Calculated properties

Calculations on half-Heusler HfPtPb with r²SCAN0 yield a calculated smallest direct gap of 2.312 eV. Calculations on orthorhombic Ba$_4$AsCl$_5$ (Immm) with GGA-PBEsol yield a calculated smallest direct gap of 1.475 eV. With HSE, we obtain for orthorhombic Ag$_2$BrCl (Cmmm) a calculated smallest direct gap of 2.489 eV. Calculations on Ti2Pt2SnSi (R3m) with GW (G0W0@r²SCAN) yield a calculated smallest direct gap of 1.670 eV. Calculations on rhombohedral InAl$_3$As$_2$Sb$_2$ (R3m) (+3% biaxial strain parallel to (0001), zero out-of-plane strain) with AM05 yield a calculated smallest direct gap of 0.229 eV. With sX-LDA, we obtain for emplectite CuBiS$_2$ (uniaxially strained by -0.8% along [001]) a calculated smallest direct gap of 1.415 eV. When unstrained CuBiS2 (Pnma) is measured, the band gap is 1.65 eV (approximate value). Calculations on orthorhombic InCuHfSe$_3$ (Cmcm) with GGA-PBEsol yield a calculated smallest direct gap of 0.214 eV. With HSEsol, we obtain for rhombohedral Mg$_2$Be$_3$STe$_4$ (R3m) a calculated smallest direct gap of 2.054 eV. Calculations on Na2TlNbO4 (I-42m) (-1% biaxial strain in the (001) plane) with r²SCAN+D3(BJ) yield a calculated smallest direct gap of 3.998 eV. With HISS, we obtain for Mg5SSeTe3 (R3m) a calculated smallest direct gap of 2.952 eV and a hole mass (harmonic mean over directions) of 0.558 m_e. With WC, we obtain for tetragonal NaAgCdSnS$_4$ (I$\bar{4}$) a calculated smallest direct gap of 0.897 eV. Calculations on orthorhombic Li$_5$NBr$_2$ (Immm) (at p = 4 GPa) with HISS yield a calculated smallest direct gap of 4.148 eV. With GGA-PBEsol, we obtain for rhombohedral BaTiO$_3$ (R3m) (-1.6% (11$\bar{2}$0) biaxial strain) a calculated smallest direct gap of 2.303 eV. In experiments on unstrained BaTiO3 (tetragonal, P4mm), the smallest direct gap is 3.13 eV (single crystal, 298 K, from k^2 extrapolation, optical absorption edge). With HSE, we obtain for trigonal RbMgSbI$_6$ (P312) a calculated smallest direct gap of 3.209 eV. With HSE, we obtain for monoclinic Mg$_4$VPAs$_6$ (Cm) a calculated smallest direct gap of 0.716 eV. Calculations on rhombohedral Sn$_5$SSe$_3$Te (R3m) (uniaxially strained by +1.5% along [0001]) with LAK yield a calculated smallest direct gap of 0.365 eV. With DD-r²SCANH, we obtain for NbIrSn (F-43m) (+1.6% biaxial strain in the (001) plane) a calculated smallest direct gap of 1.433 eV. Calculations on rhombohedral ZnGa$_4$P$_4$S (R3m) with DFT-LDA yield a calculated smallest direct gap of 1.379 eV. With evGW0@PBEsol, we obtain for rhombohedral Ga$_4$C$_3$ (R$\bar{3}$m) (+1.6% biaxial strain parallel to (0001), zero out-of-plane strain) a calculated smallest direct gap of 1.866 eV. With HSE, we obtain for orthorhombic NH$_4$At (Imm2) (-1% (001) biaxial strain) a calculated smallest direct gap of 3.910 eV. With GW (G0W0@HSE06), we obtain for ZnO2 (Pa-3) (-0.5% biaxial strain in the (110) plane) a calculated smallest direct gap of 5.749 eV. Calculations on orthorhombic ZnGePAs (I2$_1$2$_1$2$_1$) with M06-SX yield a calculated smallest direct gap of 1.831 eV. Calculations on orthorhombic SrMgZn$_2$F$_8$ (Cmmm) (+2.4% biaxial strain parallel to (001), zero out-of-plane strain) with TASK yield a calculated smallest direct gap of 7.493 eV. Calculations on monoclinic NaGaAs (C2/m) (-3% (001) biaxial strain) with HSE yield a calculated smallest direct gap of 1.208 eV, an energy relative to the unstrained cell of 10.86 meV/atom and a mean in-plane stress, positive in tension of -2.594 GPa. Calculations on rhombohedral Cu$_4$SnP$_{10}$ (R3m) with HSE yield a calculated smallest direct gap of 1.494 eV. Calculations on trigonal Sn$_2$Be$_2$SSe$_3$ (P3m1) with GW (G0W0@HSE06) yield a calculated smallest direct gap of 1.100 eV. Calculations on Mg2V2O7 (P-1) with HSE yield a calculated smallest direct gap of 4.340 eV. With GGA-PBEsol, we obtain for monoclinic MgBeCd$_4$Se$_2$Te$_4$ (C2) a calculated smallest direct gap of 0.926 eV. Calculations on rhombohedral Ca$_2$LaNbO$_6$ (R3) (+2% biaxial strain parallel to (0001), zero out-of-plane strain) with DFT-LDA yield a calculated smallest direct gap of 3.817 eV. With HSE, we obtain for wurtzite-derived Zn$_2$PN$_3$ a calculated smallest direct gap of 4.971 eV. With HSEsol, we obtain for In4AlPAs4 (Imm2) a calculated smallest direct gap of 1.010 eV, a hole mass (harmonic mean over directions) of 0.140 m_e, a shear modulus (Hill average) of 34.31 GPa, a Young's modulus (Hill average) of 88.15 GPa, a Poisson's ratio (Hill average) of 0.285 and a Vickers hardness (empirical estimate) of 5.181 GPa. Calculations on orthorhombic Ta$_3$Mn$_3$Ir$_3$Al$_2$Tl (Imm2) (-2.25% biaxial strain parallel to (001), zero out-of-plane strain) with r²SCAN yield a calculated smallest direct gap of 0.568 eV.